Formula & Space group & Method & Result \\
\hline
Ba$_2$Cd(OH)$_6$ & P2$_1$/c & r2SCAN + SOC & spin-splitting energy ΔE (VB) 0.00 meV; valence-band spin-splitting coefficient α 0.00 eV Å; CB spin splitting 0.00 meV; linear spin-splitting coefficient of the conduction band 0.00 eV Å \\
Rb$_2$K$_2$Au$_2$O & Immm & DFT (r2SCAN) & V$_{zz}$ at the Rb nucleus -8.54 ×10²¹ V/m²; electric field gradient asymmetry η at the rubidium nucleus 0.81; magnitude of e²qQ/h at the Rb site 27.6 MHz; highest-frequency Rb NQR line 15.2 MHz; V$_{zz}$ at the K nucleus -5.31 ×10²¹ V/m²; electric field gradient asymmetry η at the potassium nucleus 0.24 \\
Sc$_2$ZrInB & P4/mmm & DFT (r2SCAN) & Fermi-level density of states 0.24 per eV per atom \\
Sc2IrGe2 & P4/mbm & DFT (r2SCAN) & nearest-neighbour spacing d(Ge–Ge) 2.50 Å; shortest Ir–Ge distance 2.51 Å; shortest Sc–Ge distance 2.71 Å \\
BaSeS$_2$ & C2/c & r2SCAN+rVV10 & splitting of the top two valence bands 0.65 eV \\
ferrite (Fe) & - & DFT (r2SCAN) & real part of the dielectric function at 633 nm -0.11; ε″(633 nm) 18 \\
Nb$_4$ZnC$_2$Sb & P$\bar{6}$m2 & DFT (r2SCAN) & unscreened plasma frequency 3.03 eV; Fermi velocity v$_F$ (rms) 3.69 ×10⁵ m/s; product of resistivity and mean free path 21.7 ×10⁻¹⁶ Ω m²; ω$_p$,min 2.96 eV; maximum plasma frequency 3.17 eV; ρλ along the most favorable axis 18.9 ×10⁻¹⁶ Ω m² \\
Fe3Ni6Ga & P21/m & DFT (r2SCAN) & ρλ product along the least favorable axis 15.7 ×10⁻¹⁶ Ω m²; transport spin polarisation 80 % \\
NaCr$_5$Se$_8$ & C2/m & DFT (r2SCAN) & electron effective mass 1.60 m_e \\
Zn2HfF8 & C2/m & r2SCAN shifted to the HSE06 gap & refractive index (589 nm, nearly ⊥ ab plane) 1.51; RI at 589 nm (along b) 1.53; n (λ = 589 nm, E at 4° to a) 1.53 \\
Sr8Mg2Zn & C2/m & DFT (r2SCAN) & V$_{zz}$ at the Mg nucleus -0.35 ×10²¹ V/m²; electric field gradient asymmetry η at the magnesium nucleus 0.77; magnitude of e²qQ/h at the Mg site 1.67 MHz; highest-frequency Mg NQR line 0.459 MHz; V$_{zz}$ at the Zn nucleus 2.27 ×10²¹ V/m²; electric field gradient asymmetry η at the zinc nucleus 0.96 \\
C$_{18}$H$_{13}$NO & C2/c & r2SCAN+rVV10 & elastic modulus c$_{44}$ 2.5 GPa; elastic modulus c$_{55}$ 2.6 GPa; elastic modulus c$_{66}$ 7.0 GPa; elastic modulus c$_{15}$ -4.2 GPa; elastic modulus c$_{25}$ 0.2 GPa; elastic modulus c$_{35}$ 2.3 GPa \\